Calculated properties

The reaction Ru(dmpd)* + H2 → RuH* + Hdmpd on AlN(0001), with NH2 on three in four of the top Al atoms and NH3 on the rest, carrying the product of N-H* + Ru(dmpd)2 → N-Ru(dmpd)* + Hdmpd (surface cell area 1.00 nm², p = 10 Pa) was studied in transition-state theory on HSE06-D3(BJ)//r2SCAN+rVV10 (remark: not checked against measurements; the polar slab has an unscreened field; the precursor's own reaction is doubtful; the reference surface relaxed to a lower form; the saddle may be that of another motion), where its activation energy for reaction out of the adsorbed state from the Arrhenius equation at 250 °C equals 1.34 eV, its common logarithm of the forward reaction rate coefficient (per second, from the adsorbed state) at 250 °C equals -0.4, its log10 of the backward rate constant (s⁻¹) at 250 °C equals 7.2 and its log10 of the one-way (forward) rate per site in s⁻¹ at 250 °C, with no reverse reaction equals -7.1.